Ge–Si bond cleavage in Ge(SiH3)(OH)2-SiH3 (SiGe cluster model) by HO2⁻ in aqueous solution with the anion's O–O bond left intact (explicit solvation by 3 further H2O, 1 mol dm⁻³ etchant, by an associative mechanism) was studied in ωB97M-V/SMD//B3LYP-D4 (remark: this method missed its lab check; ωB97M-V's barriers for Ge and SiGe are far above those from measured etch rates), where its gas-phase electronic contribution to the activation free energy at 25 °C equals -25.2 kJ mol⁻¹, its implicit-solvent correction to the activation free energy at 25 °C equals 71.6 kJ mol⁻¹, its ZPE contribution to ΔG‡ at 25 °C equals -8.2 kJ mol⁻¹, its thermal enthalpy correction to ΔG‡ (excluding ZPE) at 25 °C equals 2.0 kJ mol⁻¹ and its activation entropy term −TΔS‡ at 25 °C equals 48.4 kJ mol⁻¹. the aqueous oxidation of the Ga-As bond of Ga(OH)2(H2O)-AsH2 (a cluster model of GaAs) by H2O2 (1 further explicit water, etchant at 1 mol/L, multistep oxidation) was studied in ωB97M-V/SMD//B3LYP-D4 (remark: this method missed its lab check; B3LYP-D4 and ωB97M-V disagree, so the saddle may be misplaced; probably too high, as this functional overestimates saddles with a long O-O bond; the metal has fewer neighbors than in many solids, so may react far more easily than its film; the metal may hold too few waters; ωB97M-V's barriers on metals are below measured ones), where its gas-phase electronic contribution to the activation free energy at 25 °C equals 30.6 kJ mol⁻¹, its implicit-solvent correction to the activation free energy at 25 °C equals 36.4 kJ mol⁻¹, its ZPE contribution to ΔG‡ at 25 °C equals -0.3 kJ mol⁻¹, its thermal enthalpy correction to ΔG‡ (excluding ZPE) at 25 °C equals -1.2 kJ mol⁻¹ and its activation entropy term −TΔS‡ at 25 °C equals 51.7 kJ mol⁻¹. Within ωB97M-V/SMD//B3LYP-D4, the aqueous cleavage of the Si-O bond of Si(OH)3-OSi(OH)3 (a cluster model of SiO2) by HO2⁻ (keeping its O-O bond) (3 further explicit waters, etchant at 1 mol/L, associative path) (remark: this method missed its lab check) is found to have a gas-phase electronic contribution to the activation free energy at 25 °C of 52.8 kJ mol⁻¹, an implicit-solvent correction to the activation free energy at 25 °C of 1.5 kJ mol⁻¹, a ZPE contribution to ΔG‡ at 25 °C of 1.0 kJ mol⁻¹, a thermal enthalpy correction to ΔG‡ (excluding ZPE) at 25 °C of -2.7 kJ mol⁻¹ and an activation entropy term −TΔS‡ at 25 °C of 6.1 kJ mol⁻¹. the aqueous cleavage of the Si-O bond of Si(CH2Cl)(OH)2-OSiH3 (a cluster model of a low-k film or a silane's monolayer) by F⁻ (explicit solvation by 3 further H2O, 1 mol dm⁻³ etchant, by an associative mechanism) was studied in ωB97M-V/SMD//B3LYP-D4 (remark: this method missed its lab check), where its gas-phase electronic contribution to the activation free energy at 25 °C equals -115.9 kJ mol⁻¹, its implicit-solvent correction to the activation free energy at 25 °C equals 97.0 kJ mol⁻¹, its ZPE contribution to ΔG‡ at 25 °C equals 17.0 kJ mol⁻¹, its thermal enthalpy correction to ΔG‡ (excluding ZPE) at 25 °C equals -6.6 kJ mol⁻¹ and its activation entropy term −TΔS‡ at 25 °C equals 70.4 kJ mol⁻¹. the aqueous HF + H3PO4 etch step that breaks the Si-O bond of the SiO2 model cluster Si(OH)2F-OSi(OH)3 (associative route in 1 M pre-associated etchant with 3 extra explicit solvent waters) was studied in ωB97M-V/SMD//B3LYP-D4 (remark: this method missed its lab check), where its gas-phase electronic contribution to the activation free energy at 25 °C equals -61.5 kJ mol⁻¹, its implicit-solvent correction to the activation free energy at 25 °C equals 24.6 kJ mol⁻¹, its ZPE contribution to ΔG‡ at 25 °C equals 15.2 kJ mol⁻¹, its thermal enthalpy correction to ΔG‡ (excluding ZPE) at 25 °C equals -9.6 kJ mol⁻¹ and its activation entropy term −TΔS‡ at 25 °C equals 78.8 kJ mol⁻¹. Within ωB97M-V/SMD//B3LYP-D4, the aqueous cleavage of the Si-O bond of Si(OH)3-OH by acetic acid (explicit solvation by 3 further H2O, 1 mol dm⁻³ etchant, by an associative mechanism) (remark: this method missed its lab check) is found to have a gas-phase electronic contribution to the activation free energy at 25 °C of -22.8 kJ mol⁻¹, an implicit-solvent correction to the activation free energy at 25 °C of 32.7 kJ mol⁻¹, a ZPE contribution to ΔG‡ at 25 °C of 3.9 kJ mol⁻¹, a thermal enthalpy correction to ΔG‡ (excluding ZPE) at 25 °C of -3.7 kJ mol⁻¹ and an activation entropy term −TΔS‡ at 25 °C of 58.7 kJ mol⁻¹. the aqueous Si(OSiH3)2(OH)-NHSiH3 + HF reaction (Si–N cleavage, silicon oxynitride cluster model) (explicit solvation by 3 further H2O, 1 mol dm⁻³ etchant, by an associative mechanism) was studied in ωB97M-V/SMD//B3LYP-D4 (remark: this method missed its lab check; ωB97M-V's Si-N barriers are far below those from measured etch rates), where its gas-phase electronic contribution to the activation free energy at 25 °C equals -12.8 kJ mol⁻¹, its implicit-solvent correction to the activation free energy at 25 °C equals 1.8 kJ mol⁻¹, its ZPE contribution to ΔG‡ at 25 °C equals 7.4 kJ mol⁻¹, its thermal enthalpy correction to ΔG‡ (excluding ZPE) at 25 °C equals -3.2 kJ mol⁻¹ and its activation entropy term −TΔS‡ at 25 °C equals 60.8 kJ mol⁻¹. the aqueous oxidation of the Si-H bond of Si(SiH3)3-H (a cluster model of silicon) by H2O2 with F⁻ (3 more explicit waters, c(etchant) = 1 mol/L, etchant preassembled, oxidation in multiple steps) was studied in ωB97M-V/SMD//B3LYP-D4 (remark: this method missed its lab check), where its gas-phase electronic contribution to the activation free energy at 25 °C equals 34.9 kJ mol⁻¹, its implicit-solvent correction to the activation free energy at 25 °C equals 52.2 kJ mol⁻¹, its ZPE contribution to ΔG‡ at 25 °C equals -7.3 kJ mol⁻¹, its thermal enthalpy correction to ΔG‡ (excluding ZPE) at 25 °C equals 4.2 kJ mol⁻¹ and its activation entropy term −TΔS‡ at 25 °C equals 43.5 kJ mol⁻¹.